DFT results

crystal	case	method	remark	result
a parallel bilayer of GaSe in AbbA BccB stacking	under a vertical pressure of 1 GPa, sites lettered from the bottom, anions in capitals	DFT-LDA	not checked against measurements	interlayer spacing between the facing atomic planes 2.935 Å; electrostatic potential step (vacuum above minus below) -41.3 mV; interlayer shear mode of rigid layers 17.9 cm-1; interlayer breathing mode of rigid layers 32.2 cm-1; mean electrostatic potential at the upper layer's atoms minus the lower's -43.5 mV
bilayer of MoSiGeN4 (N-Si-N-Mo-N-Ge-N from the bottom) on MoSiGeN4 (N-Ge-N-Mo-N-Si-N from the bottom) in AbBcBbA BaAcAaB stacking	sites lettered from the bottom, anions in capitals	rev-vdW-DF2	not checked against measurements	interlayer spacing between the facing atomic planes 2.854 Å; interlayer shear mode of rigid layers 24.4 cm-1; interlayer breathing mode of rigid layers 31.7 cm-1
vdW bilayer of In2S3 with α-In2Se3-type layers stacked AbBcA BaCcB and their four-coordinate sides pointing away from each other	at -4% biaxial strain, sites lettered from the bottom, anions in capitals	optB86b-vdW	not checked against measurements; a layer's own planes slip at some shifts, so it may keep its form only by symmetry	interlayer spacing between the facing atomic planes 2.975 Å; electrostatic potential step (vacuum above minus below) 11.1 mV; interlayer shear mode of rigid layers 13.8 cm-1; interlayer breathing mode of rigid layers 25.2 cm-1; mean electrostatic potential at the upper layer's atoms minus the lower's 11.1 mV
In2SeTe bilayer of GaSe-type layers in AbbA BaaB stacking, the lower layer Se-In-In-Te and the upper Te-In-In-Se from the bottom	sites lettered from the bottom, anions in capitals	rev-vdW-DF2	not checked against measurements; sensitive to the choice of valence shells	interlayer spacing between the facing atomic planes 3.310 Å
van der Waals bilayer of MoSSe in AbA BcB registry with the S sides of its two S-Mo-Se layers facing each other	at +4% biaxial strain, sites lettered from the bottom, anions in capitals	optB86b-vdW	not checked against measurements; sensitive to the choice of valence shells	interlayer spacing between the facing atomic planes 2.934 Å
a parallel bilayer of GaS in AbbA BccB stacking	under a vertical pressure of 1 GPa, sites lettered from the bottom, anions in capitals	r²SCAN+rVV10	not checked against measurements	interlayer spacing between the facing atomic planes 3.035 Å; electrostatic potential step (vacuum above minus below) -15.5 mV; interlayer shear mode of rigid layers 19.8 cm-1; interlayer breathing mode of rigid layers 37.6 cm-1; mean electrostatic potential at the upper layer's atoms minus the lower's -15.9 mV; electron transfer from the lower layer to the upper 0.79 ×10¹² cm⁻²